Simulation summary

compound	space group	method	formation energy from the elements [eV atom⁻¹]	measured
B11 AgZr	-	PET-MAD (a learned potential that was trained on r2SCAN), at its own relaxed structure and not DFT's	-0.13	-
nine-layer rhombohedral barium ruthenate	-	vdW-DF2	-2.13	-
wurtzite InN	P63mc	r2SCAN+D4	-0.15	formation enthalpy = -4.2 kcal/mol (298 K)
rock-salt cadmium(II) oxide	-	revPBE	-0.89	formation enthalpy = -61.7 kcal/mol (monteponite, 298 K)